1. BaMgAsH (No. 156): DD-RSH-CAM with spin-orbit coupling calculated Eg^dir − Eg (DD-RSH-CAM) 0.44 eV
2. BeSiO3 (No. 39): DD-RSH-CAM calculated Eg^dir − Eg (DD-RSH-CAM) 0.19 eV
3. CsCl-type CsBr (Pm-3m): DD-RSH-CAM with spin-orbit coupling calculated Eg^dir − Eg (DD-RSH-CAM) 0.00 eV
4. LiBO2 (No. 33): DD-RSH-CAM calculated Eg^dir − Eg (DD-RSH-CAM) 0.30 eV
5. lithium aluminum hydride LiAlH4 (No. 82): DD-RSH-CAM calculated Eg^dir − Eg (DD-RSH-CAM) 0.61 eV
6. As8P8Te4 (P-1): DD-RSH-CAM with spin-orbit coupling calculated Eg^dir − Eg (DD-RSH-CAM) 0.17 eV
7. cesium potassium phosphide Cs2KP (No. 194): DD-RSH-CAM with spin-orbit coupling calculated Eg^dir − Eg (DD-RSH-CAM) 0.19 eV
8. Mg2PN3 (Cmc21): DD-RSH-CAM calculated Eg^dir − Eg (DD-RSH-CAM) 0.86 eV
9. Al3PSe3 (Cm): DD-RSH-CAM with spin-orbit coupling calculated Eg^dir − Eg (DD-RSH-CAM) 0.14 eV
10. cesium silver rhodium chloride Cs2AgRhCl6 (No. 225): DD-RSH-CAM with spin-orbit coupling calculated Eg^dir − Eg (DD-RSH-CAM) 0.22 eV
11. PbFCl-type BiOBr: DD-RSH-CAM with spin-orbit coupling calculated Eg^dir − Eg (DD-RSH-CAM) 0.21 eV
12. α-NaSbS2: DD-RSH-CAM with spin-orbit coupling calculated Eg^dir − Eg (DD-RSH-CAM) 0.00 eV
13. Hf2N2S (P-3m1): DD-RSH-CAM with spin-orbit coupling calculated Eg^dir − Eg (DD-RSH-CAM) 1.23 eV
14. LiGeCl3 (No. 173): DD-RSH-CAM with spin-orbit coupling calculated Eg^dir − Eg (DD-RSH-CAM) 0.25 eV
15. alpha-PbO (P4/nmm): DD-RSH-CAM with spin-orbit coupling calculated Eg^dir − Eg (DD-RSH-CAM) 1.60 eV
16. CsPbBr3 (C2/m): DD-RSH-CAM with spin-orbit coupling calculated Eg^dir − Eg (DD-RSH-CAM) 0.10 eV